Simulation summary

- Ti₃Te₂ (titanium telluride) in I4/mmm, #139: r²SCAN+D4 ΔEf -0.64 eV per atom